Within r2SCAN meta-GGA, YbNi4Au intermetallic in F-43m, cubic is found to have a calculated band gap of 0.0 eV. barium uranium hafnium oxide (Ba3UHf2O9) in P-3m1, trigonal was studied in HSE06 hybrid DFT, where its calculated band gap equals 2.1 eV. Within r2SCAN meta-GGA, Ca4In2Ga intermetallic in R-3m, rhombohedral is found to have a calculated band gap of 0.0 eV. Within HSE06 hybrid DFT, MnInAlSe4 in I-4 is found to have a calculated band gap of 2.6 eV.